Task: estimate the RPBE ΔSCF on r2SCAN+rVV10 geometries result for a surface W atom (bonded to 2 O and 10 W, and to Cl of the adsorbate; 1.1 Å below the adsorbate-free surface's top heavy atom) beside reacted SiMe3Cl (split into C3H9Si (on O) and Cl (on W)) on W(110)-(2×1) with 0.5 ML of O in threefold hollow sites (coverage 0.88 per nm²) (remark: its lab check passed, but had no case like this; other products may be lower).
Answer: W 4f7/2 BE (vs. EF, one-point calibration to experiment) 31.83 eV and XPS chemical shift of W 4f7/2 from the substrate component 0.43 eV

Q: What does HSE06 ΔSCF on r2SCAN+rVV10 geometries give for a W atom (in F5W; bonded to 5 F, and to O of the surface) of the adsorbed product of the step O-H* + WF6 → O-WF5* + HF on hydroxylated β-Ga₂O₃(010) (5.8 terminal OH/nm², 5.8 bridging OH/nm²) (coverage 0.73 per nm²) (remark: its lab check passed, but had no case like this; its calibration, in a metal, may not carry over; the product may have lower forms; less sure, as electrons probably drifted into a level that the hole pulls down; functionals disagree widely; less sure for a transition metal in a compound)?
A: The binding energy Eb of the tungsten 4f7/2 level with respect to the vacuum level of the surface without adsorbates (calibrated to one measured line) is 43.09 eV.

Task: estimate the r2SCAN ΔSCF on r2SCAN+rVV10 geometries result for a W atom (in F5W; bonded to 5 F, and to O of the surface) of the adsorbed product of the step O-H* + WF6 → O-WF5* + HF on Ge(100)-(2×1) with every dimer capped by one OH and one H, the OH groups aligned on one side of the row (coverage 0.78 per nm²) (remark: its lab check passed, but had no case like this; its calibration, in a metal, may not carry over; the product may have lower forms; less sure, as electrons probably drifted into a level that the hole pulls down; functionals disagree widely; less sure for a transition metal in a compound).
Answer: binding energy Eb of the tungsten 4f7/2 level with respect to the vacuum level of the surface without adsorbates (calibrated to one measured line) 40.68 eV

Task: estimate the HSE06 ΔSCF result for an added W atom (bonded to 6 O at 1.78 to 2.28 Å; 6.7 Å into the amorphous InGaZnO4 from the interface) at W on Ga's site with added H (charge +4; 6.7 Å into the amorphous InGaZnO4 from the interface) in a stack of a-Al₂O₃-coated a-InGaZnO₄ (remark: atoms' shifts narrowly missed their lab check; one small model of the interface; includes a wider rearrangement of the stack).
Answer: W 4f7/2 core-electron binding energy (CEBE) relative to Ev of amorphous InGaZnO₄, after one-point calibration to experiment 33.75 eV

Q: What does r2SCAN ΔSCF on r2SCAN+rVV10 geometries give for a W atom (in C8H19N2OW; bonded to 2 N and O, and to 2 O of the surface) of the adsorbed product of the step O-W(NtBu)2(NMe2)* + H2O → O-W(NtBu)2(OH)* + HNMe2 (earlier: W(NtBu)2(NMe2)2 binds at O-H and loses NMe2 as HNMe2) on amorphous InGaZnO₄ with 6.9 OH groups/nm² (coverage 0.86 per nm²) (remark: its lab check passed, but had no case like this; one small patch, and a learned potential made the glass; the surface is metastable, as it has a lower form; its calibration, in a metal, may not carry over; the product may have lower forms; less sure for a transition metal in a compound)?
A: The binding energy Eb of the tungsten 4f7/2 level with respect to the vacuum level of the surface without adsorbates (calibrated to one measured line) is 38.97 eV.